Computed values

TaWMoP3 (#146), V(W) (q = 0) defect, periodic cell with 24 atoms / r²SCAN+SOC / electronic density of states near the Fermi level (within about 0.4 eV): 0.340 states/eV per atom
V8Rh (I4/mmm), Ti substituting for V (next to 8 V), 1 in 24 / r²SCAN / unit cell dimension a: 8.949 angstrom / c: 2.995 angstrom / average bond length at the dopant site (8 nearest neighbors): 2.640 angstrom / volumetric strain based on volume per atom: 0.924 %
γ-trisilicon tetranitride (#227), Rh(Si) defect (4-fold site), 16.7% Rh substitution / LAK (remark: doubtful: the moment doesn't fit the electron count, so bands are partly filled on this k-mesh) / net spin magnetisation per cell: 0.760 μ_B / largest local spin magnetic moment μ_spin: 0.555 μ_B
Sc8Se3S4 (C2/m) / r²SCAN / unit cell dimension a: 10.56 angstrom / unit cell dimension b: 10.59 angstrom / c: 7.462 angstrom
Cs5CuSb2 (#166), (11-20)-oriented surface, 12.7 Å thick / HSE03 / E_vac − E_CBM: 1.49 eV
Pb2CdS3 (#44), P(S) defect (4-fold site), 1 out of 15 / revTPSS (remark: doubtful: it includes the strain energy of another functional's geometry) / ΔE_sub: 1.92 eV
orthorhombic YFeO3 (Pnma), (100) surface, 11.1 Å film / HSE06 (remark: doubtful: the run may have ended in a false, metastable or unconverged electronic or spin state) / largest local spin magnetic moment μ_spin: 3.876 μ_B
In6PSb5 (#5), (100)-oriented surface, 20.4 Å thick / r²SCAN / ionisation energy: 4.77 eV